First-principles data

| formula | case | functional | newly formed Si–F bond distance in the product state [angstrom] |
|---|---|---|---|
| α-quartz SiO2(10-10) with 7.6 vicinal silanols per nm² | etch step (*O)3Si(OH) + HF(g) + H2O(g) → (*O)3SiF + H2O(g) + H2O(g) (HF replacing OH, with H2O as the proton's relay), 1.31 nm² cell | r2SCAN+rVV10 | 1.58 |